r²SCAN gives monoclinic Y₃Pd₄Zn₂ (C2/m, no. 12) a real relative permittivity (n² − k²) at 633 nm of -6.5 and an absorptive part ε2 of the complex permittivity for 633 nm light of 12.

r²SCAN gives η-carbide W₄Ni₂C a real relative permittivity (n² − k²) at 633 nm of 5.1 and an absorptive part ε2 of the complex permittivity for 633 nm light of 29.

r²SCAN predicts that monoclinic Rh₄Sb₃As (Pm, no. 6) has a real relative permittivity (n² − k²) at 633 nm of 7.3 and an absorptive part ε2 of the complex permittivity for 633 nm light of 21.

r²SCAN gives orthorhombic FeRh₂Pt (Pmm2, no. 25) a real relative permittivity (n² − k²) at 633 nm of -18 and an absorptive part ε2 of the complex permittivity for 633 nm light of 39.

r²SCAN predicts that cubic Nb₆CuGa (Pm3̄, no. 200) has a real relative permittivity (n² − k²) at 633 nm of -9.0 and an absorptive part ε2 of the complex permittivity for 633 nm light of 29.

r²SCAN predicts that Y2RhCu2 (C2/m) has a real relative permittivity (n² − k²) at 633 nm of -3.0 and an absorptive part ε2 of the complex permittivity for 633 nm light of 18.

r²SCAN predicts that rhombohedral V₂Co₃Ga₂ (R3̄m, no. 166) has a real relative permittivity (n² − k²) at 633 nm of 22 and an absorptive part ε2 of the complex permittivity for 633 nm light of 25.

r²SCAN gives tetragonal LaAg₄Ga₈ (I4/mmm, no. 139) a real relative permittivity (n² − k²) at 633 nm of -19 and an absorptive part ε2 of the complex permittivity for 633 nm light of 26.

r²SCAN predicts that Ca3Al2 (C2/c) has a real relative permittivity (n² − k²) at 633 nm of -9.1 and an absorptive part ε2 of the complex permittivity for 633 nm light of 13.

r²SCAN predicts that tetragonal SrCa₃Zn₂ (P4mm, no. 99) has a real relative permittivity (n² − k²) at 633 nm of -11 and an absorptive part ε2 of the complex permittivity for 633 nm light of 6.7.

r²SCAN gives MnFeGe (P-62m) a real relative permittivity (n² − k²) at 633 nm of 1.3 and an absorptive part ε2 of the complex permittivity for 633 nm light of 26.

r2SCAN+rVV10 gives tetragonal BaPd₂As (I4₁/amd, no. 141) a real relative permittivity (n² − k²) at 633 nm of 0.76 and an absorptive part ε2 of the complex permittivity for 633 nm light of 11.

r2SCAN+rVV10 gives rhombohedral AgBiIn₄Se₈ (R3m, no. 160) a real relative permittivity (n² − k²) at 633 nm of 12 and an absorptive part ε2 of the complex permittivity for 633 nm light of 3.2.

r²SCAN predicts that Nb3B2 (P4/mbm) has a real relative permittivity (n² − k²) at 633 nm of 3.8 and an absorptive part ε2 of the complex permittivity for 633 nm light of 25.

r²SCAN predicts that monoclinic Ni₃SiB (C2/m, no. 12) has a real relative permittivity (n² − k²) at 633 nm of 0.29 and an absorptive part ε2 of the complex permittivity for 633 nm light of 21.

r²SCAN gives tetragonal Sr₂Pd₃Ge₄Si (P4̄m2, no. 115) a real relative permittivity (n² − k²) at 633 nm of -6.6 and an absorptive part ε2 of the complex permittivity for 633 nm light of 13.

r²SCAN predicts that orthorhombic ZrMoSi (Pnma, no. 62) has a real relative permittivity (n² − k²) at 633 nm of 7.6 and an absorptive part ε2 of the complex permittivity for 633 nm light of 24.

r²SCAN predicts that YZrAu4 (P4/mmm) has a real relative permittivity (n² − k²) at 633 nm of 6.4 and an absorptive part ε2 of the complex permittivity for 633 nm light of 23.

r²SCAN predicts that tetragonal La₂IrAu₃Ge₄ (P4mm, no. 99) has a real relative permittivity (n² − k²) at 633 nm of 0.97 and an absorptive part ε2 of the complex permittivity for 633 nm light of 14.

r²SCAN predicts that La2PtZn4Ge3 (P-4m2) has a real relative permittivity (n² − k²) at 633 nm of 4.5 and an absorptive part ε2 of the complex permittivity for 633 nm light of 25.

r²SCAN predicts that Nb2IrPd (P4/mmm) has a real relative permittivity (n² − k²) at 633 nm of -5.9 and an absorptive part ε2 of the complex permittivity for 633 nm light of 30.

r²SCAN predicts that tetragonal Sr₂Rh₄ZnSb₃ (P4̄m2, no. 115) has a real relative permittivity (n² − k²) at 633 nm of -0.97 and an absorptive part ε2 of the complex permittivity for 633 nm light of 16.

r²SCAN gives tetragonal BaLaRh₂N₂ (P4̄m2, no. 115) a real relative permittivity (n² − k²) at 633 nm of 3.8 and an absorptive part ε2 of the complex permittivity for 633 nm light of 7.4.

r²SCAN gives hexagonal PdCu₂Zn₆ (P6̄2m, no. 189) a real relative permittivity (n² − k²) at 633 nm of -14 and an absorptive part ε2 of the complex permittivity for 633 nm light of 14.